First-principles data

With DD-PBE0 on HSE06 geometries, we obtain for a substitutional Zn impurity at the La site (Zn(La)) in A-La2O3 (charge 0, spin 1/2, about Cs symmetry, nucleus: Zn with 4 O at 2.00 to 2.11 Å, part of the defect, 3.33 Å from the atom with the most spin) (remark: a lower, rearranged state exists; the isotropic part lacks core polarization) an isotropic ⁶⁷Zn hyperfine coupling a of -2.19 MHz and an axial ⁶⁷Zn hyperfine coupling b (A∥ = a + 2b) of 0.08 MHz.
Calculations on a S–vacancy defect pair (S(O)–V(O)) in wurtzite ZnO [P6_3mc, hexagonal] (charge +1, spin 1/2, about Cs symmetry, nucleus: Zn with 2 O at 1.93 Å and 1 S at 2.24 Å, with the most spin) with DD-PBE0 on HSE06 geometries (remark: this charge is never the stable one; the isotropic part lacks core polarization) yield an isotropic ⁶⁷Zn hyperfine coupling a of 97.9 MHz and an axial ⁶⁷Zn hyperfine coupling b (A∥ = a + 2b) of 8.21 MHz.